First-principles data

Calculations on Hf2WTiO8 (Cmm2) (-3.6% uniaxial strain along [001], other dimensions held) with PBEsol yield a ⟨d<sub>NN</sub>⟩ of 1.974 angstrom, a distance from hafnium to the closest atom in its first coordination shell of 2.024 angstrom and a d<sub>max</sub> from Hf to its first coordination shell of 2.080 angstrom.
With PBEsol, we obtain for a sheet of VW2S3Se3 (on the lattice of NbW2S3Se3) a ⟨d<sub>NN</sub>⟩ of 2.414 angstrom, a distance between the outermost atomic planes of 3.375 angstrom and a mean distance d<sub>avg</sub> of the 6 nearest atoms from the V site of 2.419 angstrom.
With PBEsol, we obtain for a sheet of InTe a ⟨d<sub>NN</sub>⟩ of 2.801 angstrom, a distance between the outermost atomic planes of 3.725 angstrom, a cell parameter a of 4.270 angstrom, a length of lattice vector b of 11.25 angstrom and a mean distance d<sub>avg</sub> of the 3 nearest atoms from the Te site of 2.853 angstrom.
Calculations on Ti2CoNi3Si6 (Amm2) (+3% uniaxial strain along [001], other dimensions held) with PBEsol yield a ⟨d<sub>NN</sub>⟩ of 2.357 angstrom, a distance from nickel to the closest atom in its first coordination shell of 2.352 angstrom and a d<sub>max</sub> from Ni to its first coordination shell of 2.491 angstrom.